{"formula": "Si (silicon)", "case": "complex formed by substitutional antimony and an interstitial carbon atom, charge +2, spin 1/2, about Cs symmetry, nucleus: Si with 4 Si at 2.34 to 2.36 Å, 3.25 Å from the atom with the most spin, mean of 2 alike", "xc": "r2SCAN on HSE06 geometries", "remark": "the isotropic part lacks core polarization", "²⁹Si a_iso [MHz]": -25.3, "anisotropic part b of the silicon-29 hyperfine interaction (where A∥ = a + 2b) [MHz]": -5.35}